## hydroxylated (0001) surface of α-Al2O3 (15.3 bridging OH per nm²) after OH-to-F exchange of 0.7 per nm², 1.37 nm² surface cell
r²SCAN+rVV10 results
remark: from a provisional projection
mean F-Al ICOHP (added F bonded to 2 Al): -4.87 eV
mean F-Al bond order ICOBI (added F bonded to 2 Al): 0.34

## AlN(10-10), with one OH on each top Al and one H on each top N, after replacing 6.5 OH per nm² by F, 0.93 nm² surface cell
r²SCAN+rVV10 results
remark: from a provisional projection; the starting surface has a lower form
mean F-Al ICOHP (added F bonded to 1 Al): -7.71 eV
mean F-Al bond order ICOBI (added F bonded to 1 Al): 0.62